r2SCAN predicts that SrAcFeO₄ (I4mm, #107) (spins parallel) has a net spin moment of 0.65 μ_B/atom.

LAK gives Si₅GeSn₄ (R3m, #160) (+1% biaxial strain in the (10-10) plane) a calculated band gap of 0.18 eV.

HSE06 predicts that Ni2ZnSi2 (C2/m) (remark: without LO-TO splitting) has a highest optical phonon frequency at Γ of 397 cm^-1.

TM predicts that SrCaFeGeO₆ (P4/nmm, #129) has a N(E) within ~0.4 eV of E_F of 0.188 states/eV per atom, a degree of spin polarisation around E_F of -38.11 % and a largest on-site spin moment of 2.972 μ_B.

PET-OMat-S (machine-learned potential) predicts that Ta₅WRu₄ (P4/mmm, #123) (remark: doubtful: the cell is unstable against strain in DFT) has an elastic modulus C44 of 73.63 GPa and a ν_H of 0.393.

MACE-MPA-0 (machine-learned potential) gives Sr₃Ta₂O₈ (R3̄m, #166) (+2% uniaxial strain along [1-100]) a volume of 16.6 Å³ per atom.

r2SCAN gives W₃RuS₄ (P1̄, #2) a N(E) within ~0.4 eV of E_F of 0.430 states/eV per atom.

r2SCAN gives PbMgSn3Se2Te3 (Amm2) (-1% biaxial strain in the (001) plane) a volume of 29.4 Å³ per atom.